Relaxed structures from a DFT study of these cases:
- an O vacancy with added H and F near the interface of amorphous SiO2 on amorphous InGaZnO4
- an O vacancy near the interface of amorphous SiO2 on amorphous InGaZnO4

They can include metastable forms and reference structures, such as a clean host or a free molecule. Learned potentials proposed many of the starting structures, and made any amorphous part.

A periodic cell (FGa20HIn20O149Si35Zn20, charge +2), relaxed in HSE06:
246
Lattice="11 0 0 0 11 0 0 0 26.3236" pbc="T T T"
Si 9.194 9.943 0.126
O 7.497 9.768 0.155
O 6.741 1.831 0.381
O 4.651 3.634 0.507
Zn 0.541 5.655 0.569
O 1.567 7.419 0.564
Ga 6.275 0.101 0.718
O 9.503 0.386 0.667
Zn 8.845 2.11 0.65
O 2.191 2.488 0.727
In 5.288 5.638 0.817
O 2.167 10.423 0.806
O 9.296 5.723 1.11
O 9.922 8.815 1.07
F 6.747 7.21 1.198
H 9.059 4.868 1.598
Ga 0.948 8.626 1.988
Zn 2.946 3.837 2.061
In 8.776 7.459 2.114
In 1.907 0.96 2.194
O 9.038 3.354 2.176
O 1.017 4.707 2.209
O 6.029 10.739 2.463
O 4.325 5.353 2.627
Ga 10.716 3.552 2.941
O 2.659 8.409 2.894
Zn 4.617 9.376 2.867
O 10.822 7.394 3.098
O 0.708 10.171 3.112
O 0.349 1.892 3.211
O 5.985 2.824 3.162
O 3.482 10.908 3.344
O 3.061 2.489 3.468
Zn 7.854 2.517 3.52
O 8.143 8.56 3.699
Ga 5.587 4.503 3.795
Zn 3.64 6.932 3.753
O 7.067 5.599 3.898
Zn 7.387 10.319 3.892
In 5.014 1.196 4.016
Zn 0.711 5.882 4.085
Ga 2.198 9.854 4.202
O 8.539 0.851 4.268
O 5.126 8.113 4.26
O 10.344 4.463 4.54
In 10.622 0.608 4.69
O 2.414 6.081 4.928
Zn 6.814 7.368 4.936
In 9.919 8.202 4.877
Ga 2.574 2.183 5.24
O 6.049 10.804 5.22
O 1.739 0.538 5.381
O 4.78 4.586 5.442
In 8.385 4.926 5.462
O 7.299 3.139 5.555
O 2.677 8.995 5.718
O 8.579 6.942 5.835
O 10.663 9.828 5.757
O 4.289 1.897 5.906
Zn 4.99 9.27 6.011
O 0.201 6.977 6.078
O 10.135 1.845 6.338
O 1.873 3.563 6.263
Ga 3.169 4.976 6.306
In 7.983 1.3 6.432
Zn 10.89 3.637 6.454
Ga 1.894 7.536 6.55
Ga 5.625 3.505 6.75
O 6.227 7.939 6.966
O 9.469 4.79 7.303
In 2.002 10.475 7.284
O 8.219 10.456 7.308
O 3.007 6.386 7.449
Ga 10.044 6.612 7.543
O 6.142 1.819 7.611
O 6.626 4.898 7.623
Zn 10.071 9.817 7.644
O 4.224 10.144 7.605
Ga 4.508 0.957 7.676
O 4.002 3.9 7.893
Ga 7.529 8.856 7.891
O 2.73 1.293 8.094
O 9.225 8.117 8.236
O 1.546 8.605 8.155
Zn 10.364 1.646 8.428
Zn 5.702 6.627 8.414
O 8.49 2.234 8.457
Ga 2.394 3.031 8.468
O 0.329 10.983 8.488
Ga 7.943 4.031 8.644
O 0.549 3.271 8.725
O 0.392 6.144 8.781
Ga 6.753 1.508 9.446
In 2.292 6.989 9.418
O 4.345 7.656 9.503
O 6.86 9.19 9.583
O 4.986 0.738 9.68
Ga 10.777 4.684 9.684
In 4.75 9.63 9.777
O 6.599 3.331 9.923
Zn 4.804 4.099 9.866
O 8.944 4.926 9.921
Zn 0.902 9.684 10.059
O 3.095 3.022 10.247
O 6.294 6.159 10.415
O 3.495 5.563 10.567
O 7.637 0.747 10.843
O 2.836 10.149 10.756
O 10.274 10.399 10.87
In 8.325 9.721 10.955
In 3.125 1.141 11.053
O 1.371 8.014 11.088
Ga 7.929 5.861 11.226
O 0.526 4.991 11.333
Ga 4.779 6.748 11.325
O 9.756 2.532 11.439
Zn 2.356 4.298 11.531
O 8.965 7.303 11.68
Ga 10.568 0.927 11.901
In 7.734 2.648 11.865
O 1.267 1.623 12.012
O 4.752 8.522 12.037
O 5.697 2.517 12.335
In 0.121 6.935 12.366
Zn 10.55 3.866 12.629
O 7.587 4.645 12.566
In 2.689 8.931 12.753
O 7.57 9.509 12.859
O 3.595 1.162 13.098
O 4.565 5.739 13.065
O 2.189 6.88 13.372
O 9.911 0.062 13.451
Si 5.115 1.565 13.543
O 2.462 4.192 13.455
Ga 5.744 9.219 13.532
Zn 8.501 7.912 13.557
O 5.92 0.157 13.653
O 10.233 5.525 13.658
O 10.395 8.406 13.715
O 1.355 10.153 13.749
Zn 7.894 0.201 13.883
In 5.958 4.255 13.897
Si 3.117 5.646 13.89
In 1.901 2.1 14.025
O 8.222 2.119 14.024
O 10.849 2.711 14.149
Si 10.831 9.895 14.17
O 6.625 7.774 14.396
O 4.062 9.235 14.5
O 5.136 2.571 14.776
Si 9.464 2.58 14.988
Si 9.747 5.486 15.199
O 8.638 6.674 15.4
O 9.086 4.057 15.543
O 6.349 5.325 15.529
O 3.412 5.665 15.475
Si 6.99 6.754 15.617
O 10.375 10.05 15.736
O 2.083 2.031 15.992
Si 4.036 9.713 16.067
O 9.726 1.582 16.224
O 0.013 5.735 16.151
O 5.363 10.619 16.238
O 7.887 10.822 16.394
O 2.729 10.535 16.506
Si 9.497 0.044 16.653
Si 3.574 5.133 16.999
O 6.643 7.426 17.038
O 4.365 3.751 17.055
O 4.214 8.48 17.077
Si 6.496 0.212 17.194
Si 2.445 1.012 17.151
O 6.288 1.801 17.385
O 2.077 4.976 17.617
Si 0.573 5.558 17.638
Si 5.244 7.51 17.848
Si 4.936 2.538 17.922
O 4.437 6.127 17.946
O 3.765 1.428 18.014
O 1.24 0.931 18.229
O 9.865 10.823 18.199
O 0.586 7.042 18.289
O 10.588 4.609 18.516
O 6.47 10.522 18.652
Si 10.887 0.75 19.057
O 10.073 2.129 19.313
O 5.709 8.078 19.302
O 5.331 3.112 19.397
O 2.62 8.163 19.607
Si 1.18 7.43 19.72
Si 10.334 3.639 19.773
Si 5.888 9.606 19.832
O 4.396 9.994 20.35
O 0.231 0.073 20.478
O 3.089 3.999 20.452
O 0.19 8.436 20.505
Si 4.676 3.872 20.634
O 1.383 6.083 20.581
O 0.618 3.587 20.739
O 9.111 4.197 20.725
O 5.204 5.395 20.832
Si 3.35 8.883 20.862
Si 1.769 4.622 21.101
O 6.826 9.766 21.131
Si 0.622 9.77 21.322
O 2.199 9.66 21.693
O 4.04 7.705 21.768
O 4.97 3.066 22.006
Si 4.99 6.435 22.037
Si 8.822 4.005 22.29
O 6.477 6.947 22.385
O 7.55 3.072 22.545
Si 6.79 10.388 22.628
O 6.099 0.843 22.694
O 1.925 4.777 22.706
O 10.855 9.815 22.731
Si 6.114 2.422 22.92
O 8.894 8.055 22.885
O 8.348 10.633 23.029
O 10.142 3.475 23.055
O 8.51 5.43 23.133
Si 7.813 6.934 23.226
O 4.389 5.603 23.335
Si 9.442 9.516 23.385
O 6.079 9.391 23.661
Si 2.963 5.037 23.886
O 5.792 2.776 24.474
Si 10.563 3.443 24.612
O 3.001 3.656 24.748
O 7.484 6.977 24.847
O 0.743 2.391 24.869
O 2.434 6.249 24.855
O 9.66 9.509 24.976
O 2.965 0.898 25.092
O 2.843 9.027 25.092
O 10.818 4.97 25.214
Si 2.274 2.356 25.431
O 9.158 3.138 25.391
In 6.048 8.528 25.447
In 8.616 5.233 25.455
Si 2.771 7.544 25.758
Si 3.155 10.46 25.861
Si 5.958 3.115 26.031
O 6.842 4.51 26.237
O 4.379 7.305 26.235
O 4.782 10.283 26.241

A periodic cell (FGa20HIn20O149Si35Zn20, charge -1, net moment 1 μB), relaxed in HSE06:
246
Lattice="11 0 0 0 11 0 0 0 26.3236" pbc="T T T"
Si 8.9 9.862 0.136
O 6.706 1.958 0.366
O 4.706 3.806 0.537
O 1.608 7.458 0.515
Zn 8.843 1.996 0.633
Ga 6.175 0.234 0.677
O 2.295 2.45 0.73
Zn 0.343 5.867 0.806
O 2.113 10.395 0.795
O 9.332 0.216 0.86
In 5.545 5.797 0.921
O 9.066 8.523 0.986
O 9.295 5.729 1.238
F 5.847 8.57 1.349
H 9.11 4.832 1.648
Zn 3.092 3.865 1.989
In 7.745 7.262 1.954
Ga 1.323 8.617 2.019
In 2.011 0.955 2.214
O 9.112 3.285 2.163
O 1.078 4.672 2.202
O 6.14 10.961 2.468
O 4.328 5.371 2.691
Zn 4.8 9.378 2.825
Ga 10.784 3.514 2.919
O 2.943 8.436 2.911
O 0.208 7.395 2.97
O 0.875 10.139 3.111
O 0.43 1.859 3.212
O 6.046 2.875 3.183
Zn 7.896 2.478 3.447
O 3.611 10.922 3.351
O 3.123 2.503 3.456
O 8.088 8.453 3.668
Ga 5.602 4.535 3.799
Zn 3.812 6.944 3.832
Zn 7.515 10.288 3.777
In 5.129 1.216 4.026
O 7.082 5.629 3.981
Zn 0.898 5.836 3.985
O 8.607 0.85 4.205
Ga 2.352 9.874 4.225
O 5.233 8.189 4.385
O 10.453 4.442 4.528
In 10.002 8.081 4.545
In 10.667 0.564 4.648
O 2.524 6.093 4.976
Zn 6.921 7.392 5.062
Ga 2.616 2.161 5.206
O 6.274 10.877 5.255
O 1.772 0.51 5.395
In 8.492 4.88 5.39
O 4.828 4.535 5.473
O 7.349 3.13 5.603
O 10.459 9.755 5.592
O 2.712 8.995 5.748
O 8.742 6.898 5.812
O 4.297 1.812 5.913
O 0.273 7.008 6.006
Zn 5.158 9.338 6.026
In 7.95 1.191 6.332
O 10.143 1.8 6.311
O 1.928 3.517 6.298
Ga 3.231 4.939 6.335
Zn 10.922 3.588 6.415
Ga 1.962 7.489 6.511
Ga 5.734 3.516 6.761
O 6.329 7.939 7.018
O 9.506 4.755 7.303
In 2.083 10.452 7.292
Ga 10.066 6.632 7.409
O 3.073 6.362 7.473
Zn 10.096 9.773 7.491
O 8.231 10.528 7.532
O 6.18 1.824 7.614
O 4.318 10.15 7.601
Ga 4.547 0.978 7.694
O 6.648 4.913 7.69
O 4.05 3.853 7.912
Ga 7.608 8.853 7.963
O 2.775 1.246 8.202
O 1.621 8.586 8.168
O 9.295 8.106 8.251
Zn 10.371 1.594 8.353
Ga 2.41 3.013 8.449
Zn 5.734 6.623 8.427
O 0.341 10.926 8.41
O 8.525 2.223 8.484
Ga 8.016 4.026 8.614
O 0.567 3.23 8.738
O 0.415 6.142 8.716
Ga 6.867 1.48 9.407
In 2.314 6.959 9.402
O 4.376 7.648 9.524
Ga 10.802 4.695 9.623
O 6.885 9.104 9.649
O 5.066 0.726 9.699
Zn 4.847 4.076 9.838
In 4.792 9.626 9.757
O 6.651 3.304 9.939
O 8.973 4.905 9.945
Zn 0.911 9.634 9.962
O 3.121 3.026 10.253
O 6.31 6.135 10.453
O 3.513 5.559 10.585
O 2.864 10.13 10.755
O 7.678 0.731 10.887
In 8.381 9.703 10.927
O 10.329 10.375 10.861
In 3.155 1.129 10.998
O 1.38 8.006 11.084
Ga 7.954 5.85 11.222
O 0.532 4.993 11.309
Ga 4.79 6.748 11.319
O 9.774 2.524 11.464
Zn 2.36 4.291 11.512
O 8.994 7.283 11.698
In 7.746 2.689 11.809
Ga 10.595 0.917 11.857
O 1.29 1.608 12.001
O 4.753 8.502 12.067
In 0.126 6.925 12.346
O 5.724 2.537 12.368
Zn 10.579 3.862 12.615
O 7.616 4.657 12.595
In 2.679 8.939 12.704
O 7.573 9.49 12.833
O 3.611 1.159 13.075
O 4.562 5.731 13.097
O 9.935 0.061 13.427
O 2.182 6.88 13.378
Si 5.12 1.563 13.545
O 2.45 4.189 13.454
Zn 8.504 7.911 13.55
Ga 5.744 9.22 13.524
O 5.928 0.154 13.648
Zn 7.911 0.228 13.701
O 10.27 5.513 13.678
O 10.399 8.399 13.722
O 1.367 10.14 13.784
In 5.956 4.241 13.879
Si 3.103 5.643 13.889
In 1.911 2.083 13.995
O 8.225 2.113 14.012
O 10.861 2.713 14.163
Si 10.832 9.89 14.165
O 6.63 7.792 14.421
O 4.056 9.252 14.502
O 5.123 2.557 14.79
Si 9.464 2.566 14.973
Si 9.741 5.467 15.199
O 8.628 6.653 15.398
O 9.077 4.04 15.541
O 6.33 5.319 15.521
O 3.356 5.669 15.488
Si 6.981 6.743 15.614
O 10.342 10.047 15.726
O 2.084 2.014 15.972
Si 4.027 9.723 16.061
O 9.708 1.574 16.223
O 10.972 5.721 16.196
O 5.337 10.651 16.24
O 2.717 10.526 16.54
O 7.868 10.808 16.471
Si 9.475 0.038 16.655
Si 3.528 5.141 17.006
O 4.323 3.761 17.053
O 6.635 7.392 17.05
O 4.219 8.487 17.068
Si 6.468 0.227 17.208
Si 2.435 1.017 17.15
O 6.271 1.821 17.389
O 2.038 4.982 17.648
Si 0.525 5.545 17.682
Si 5.231 7.507 17.846
Si 4.916 2.557 17.918
O 4.399 6.136 17.947
O 3.751 1.442 18.018
O 1.228 0.97 18.232
O 9.883 10.81 18.194
O 0.525 7.03 18.334
O 10.544 4.593 18.565
O 6.383 10.547 18.668
Si 10.881 0.749 19.063
O 10.037 2.108 19.335
O 5.687 8.08 19.296
O 5.32 3.148 19.38
O 2.562 8.148 19.641
Si 10.289 3.615 19.826
Si 1.122 7.416 19.767
Si 5.849 9.603 19.847
O 3.071 4.041 20.389
O 4.353 9.965 20.378
O 0.241 0.057 20.47
Si 4.655 3.9 20.621
O 1.313 6.059 20.613
O 0.136 8.424 20.553
O 0.606 3.543 20.743
O 9.076 4.156 20.788
O 5.204 5.412 20.831
Si 3.306 8.859 20.899
Si 1.748 4.594 21.099
O 6.825 9.767 21.108
Si 0.573 9.765 21.363
O 2.151 9.633 21.729
O 3.998 7.673 21.773
O 4.914 3.071 21.976
Si 4.981 6.427 22.064
Si 8.764 4.046 22.373
O 6.454 6.966 22.407
O 6.084 0.869 22.567
O 7.466 3.139 22.633
Si 6.725 10.39 22.614
O 1.93 4.688 22.688
O 10.783 9.869 22.746
Si 6.036 2.423 22.928
O 8.864 8.092 22.925
O 10.09 3.526 23.128
O 8.485 5.493 23.14
O 8.264 10.623 23.087
O 4.364 5.569 23.318
Si 7.775 6.977 23.292
Si 9.394 9.545 23.468
O 5.894 9.411 23.556
Si 2.924 5.056 23.886
O 5.585 2.634 24.465
Si 10.513 3.546 24.699
O 2.312 6.341 24.669
O 2.971 3.709 24.792
O 0.699 2.501 24.938
O 7.444 7.083 24.888
O 2.769 0.903 25.001
O 2.795 9.068 25.027
O 9.673 9.585 25.042
O 10.756 5.08 25.273
Si 2.235 2.393 25.438
In 5.838 8.655 25.415
O 9.16 3.168 25.493
In 8.619 5.35 25.583
Si 2.751 7.548 25.647
O 6.79 4.543 25.834
Si 3.05 10.503 25.806
Si 5.906 3.194 25.955
O 4.327 7.244 26.032
O 7.287 10.081 26.066
O 4.653 10.486 26.172
